interstitial N at the coincidence interface of Si-terminated CoSi2(111) with β-Si3N4(0001), one solute atom per 0.49 nm², matched at 4:1 surface cells, rotated by 0°, Si3N4 strained by -1.2% and -1.2% / DFT (r2SCAN) (remark: not checked against measurements; an idealized interface, with no sites tried inside the Si3N4; depends on the coverage, as the cell is narrow) / segregation energy from its most stable form, which pushes one Co off its site into an interstice, in bulk CoSi2 (negative if bound) (most stable site): -1.71 eV
interstitial B at the Si-terminated CoSi2(111) ∥ Ta-terminated WC-prototype TaN(0001) coincidence interface, one solute atom per 0.86 nm², matched at 7:12 surface cells, rotated by 10.9°, TaN strained by -2.2% and -2.2% / DFT (PBEsol) (remark: not checked against measurements; an idealized interface, with no sites tried inside the TaN; it's nearly two separate defects in one place) / segregation energy from its most stable form, which pushes one Co off its site into an interstice, in bulk CoSi2 (negative if bound) (most stable site): -1.01 eV